Computed values

clean monoclinic HfO2(001) surface, surface Hf atom (bonded to 6 O and H; 1.0 Å below the adsorbate-free surface's top heavy atom) beside reacted Si2H6 (split into H5Si2 (on Hf and O) and H (on Hf)), adsorbed at an areal density of 0.95/nm² by HSE06 ΔSCF on r2SCAN+rVV10 geometries (remark: its lab check passed, but had no case like this; the surface is metastable, as it has a lower form; other products may be lower; less sure for a transition metal in a compound) -> ΔBE(Hf 4f7/2) vs. the substrate peak -0.24 eV